Calculated properties

V3FeCo4 (I4/mmm, tetragonal), pressure: 7.5 GPa; PBEsol (remark: doubtful); spin polarization near the Fermi level: -3.71 %
LaSm3N4 (Pm-3m, cubic), uniaxially strained by -3.6% along [110]; r²SCAN; spin polarization near the Fermi level: 99.05 %; maximum local spin moment: 5.056 Bohr magnetons; total energy per atom referenced to zero strain: 14.53 meV per atom; uniaxial stress (tension positive): -7.794 GPa
Mg4MnPd5 (P4/mmm, tetragonal); LDA (remark: not the ground state); spin polarization near the Fermi level: -15.26 %; maximum local spin moment: 3.770 Bohr magnetons
Hf4NbCrN6 (Amm2, orthorhombic); PBEsol (remark: doubtful: two programs disagree under PBEsol); spin polarization near the Fermi level: 16.79 %; maximum local spin moment: 2.204 Bohr magnetons
FePb4 (P4/mcc, tetragonal); PBEsol; spin polarization near the Fermi level: -19.77 %; maximum zone-centre phonon frequency ω_max of the modelled cell: 180.3 cm-1; maximum local spin moment: 2.130 Bohr magnetons
InVF6 (Fm-3m, cubic); PBEsol; spin polarization near the Fermi level: 100 %; maximum local spin moment: 1.816 Bohr magnetons
Co10CuPd (P-6m2, hexagonal); PBEsol (remark: doubtful); spin polarization near the Fermi level: -58.86 %
Ce2CuRuSi2 (P-4m2, tetragonal), +1.5% isotropic strain within the (001) plane; PBEsol; spin polarization near the Fermi level: 41.04 %; maximum local spin moment: 0.435 Bohr magnetons; total energy per atom referenced to zero strain: 2.723 meV per atom; mean in-plane stress (negative in compression): 1.597 GPa
Na2ScTiO4 (P2/m); LAK; spin polarization near the Fermi level: 99.75 %; maximum local spin moment: 0.818 Bohr magnetons
Magnéli phase V9O17; LAK; spin polarization near the Fermi level: 99.90 %
RbTlRuF6 (F-43m, cubic), lattice parameters set to KTlRuF6 values; PBEsol; spin polarization near the Fermi level: -100 %; maximum local spin moment: 1.496 Bohr magnetons
Cs3RbIr2Cl2Br10 (Pmm2, orthorhombic), pressure: 8 GPa; PBEsol (remark: doubtful: the smearing may have much effect on the result); spin polarization near the Fermi level: -6.38 %; maximum local spin moment: 0.183 Bohr magnetons